When GaWMoO6 (space group Pc) is calculated with r2SCAN+U and HSE06, the total (electronic + ionic) dielectric constant is 26.

We ran DFT (r2SCAN) on caesium aluminium hydride (space group Pnma, #62) and found that its total (electronic + ionic) dielectric constant is 6.

When LaMnO4 (space group P2_1/c, #14) is calculated with r2SCAN+U and HSE06, the total (electronic + ionic) dielectric constant is 18.

When CaFeOSe (space group Pnma, #62) is calculated with r2SCAN and HSE06, the total (electronic + ionic) dielectric constant is 10.

We ran r2SCAN and r2SCAN+rVV10 on Rb2PtS2 (space group Immm, #71) and found that its total (electronic + ionic) dielectric constant is 8.

When copper iron diselenide (space group P-42m, #111) is calculated with r2SCAN and PBEsol+U, the total (electronic + ionic) dielectric constant is 19.

We ran DFT (r2SCAN) on LaAgNb2O7 (space group I-4m2, #119) and found that its total (electronic + ionic) dielectric constant is 69.

We ran r2SCAN+U and HSE06 on Sr2Ti6O13 (space group C2/m, #12) and found that its total (electronic + ionic) dielectric constant is 40.

We ran r2SCAN and HSE06 on AgSeO4 (space group C2/c, #15) and found that its total (electronic + ionic) dielectric constant is 6.

We ran r2SCAN and r2SCAN+rVV10 on AgScP2Se6 (space group P-31c) and found that its total (electronic + ionic) dielectric constant is 12.

When zinc aluminum sulfide (space group Fd-3m, #227) is calculated with DFT (r2SCAN), the total (electronic + ionic) dielectric constant is 11.

We ran DFT (r2SCAN) on In7RhGeO8 (space group F-43m) and found that its total (electronic + ionic) dielectric constant is 16.

We ran r2SCAN+U and HSE06 on Sr2CoSbO6 (space group C2/m, #12) and found that its total (electronic + ionic) dielectric constant is 22.

We ran r2SCAN+U on YCoO3 (space group Pnma) and found that its total (electronic + ionic) dielectric constant is 16.

We ran r2SCAN and r2SCAN+rVV10 on GeI2 (space group P63mc) and found that its total (electronic + ionic) dielectric constant is 40.

We ran DFT (r2SCAN) on CaIn2SnO6 (space group R3, #146) and found that its total (electronic + ionic) dielectric constant is 11.

We ran r2SCAN+U and HSE06 on SrNi2(AsO4)2 (space group R-3, #148) and found that its total (electronic + ionic) dielectric constant is 15.

We ran r2SCAN and HSE06 on AgPdF6 (space group Cc, #9) and found that its total (electronic + ionic) dielectric constant is 10.

We ran r2SCAN and r2SCAN+rVV10 on Ba2GeSe4 (space group P2_1/m, #11) and found that its total (electronic + ionic) dielectric constant is 15.

We ran DFT (r2SCAN) on KGa3 (space group I-4m2, #119) and found that its total (electronic + ionic) dielectric constant is 30.

When BaSr11Al4O16F4 (space group P422) is calculated with DFT (r2SCAN), the total (electronic + ionic) dielectric constant is 16.

We ran r2SCAN and r2SCAN+rVV10 on C10H20CaN2O8S2 (space group P-1, #2) and found that its total (electronic + ionic) dielectric constant is 4.

We ran r2SCAN+U+rVV10 and HSE06 on ungemachite (K3Na8Fe(NO3)2(SO4)6·6H2O) and found that its total (electronic + ionic) dielectric constant is 5.

When CuNbO3 (space group C2/m, #12) is calculated with DFT (r2SCAN), the total (electronic + ionic) dielectric constant is 18.

We ran r2SCAN+U+rVV10 and HSE06 on C3H3LiMnO6 (space group P213) and found that its total (electronic + ionic) dielectric constant is 5.

When potassium biselenite (space group P-1, #2) is calculated with DFT (r2SCAN), the total (electronic + ionic) dielectric constant is 6.

We ran DFT (r2SCAN) on MgTiN2 (space group Pnma, #62) and found that its total (electronic + ionic) dielectric constant is 80.

We ran DFT (r2SCAN) on dysprosium oxysulfide (space group P-3m1, #164) and found that its total (electronic + ionic) dielectric constant is 13.

When γ′-V2O5 (space group Pnma) is calculated with DFT (r2SCAN), the total (electronic + ionic) dielectric constant is 21. In experiments on V2O5 (Pmmn), the static permittivity is 13.84.

We ran DFT (r2SCAN) on Ti3TeO8 (space group P1, #1) and found that its total (electronic + ionic) dielectric constant is 10.

When Na3NpO4(OH)2 (space group Fdd2, #43) is calculated with DFT (r2SCAN), the total (electronic + ionic) dielectric constant is 9.

When Y2NiTiO6 (space group P2_1/c, #14) is calculated with r2SCAN+U and HSE06, the total (electronic + ionic) dielectric constant is 22.